1. P-4m2 Si₃Ge doped with 1.5×10²¹ cm⁻³ Tl (12.5% of the Ge sites), non-SOC calculation, ordered alloy host at its undoped r2SCAN lattice constants, periodic neutral impurity array: LAK on r²SCAN geometries (remark: not checked against measurements) Fermi level position below the valence band maximum of the undoped host at the same hole concentration with a jellium background 0.420 eV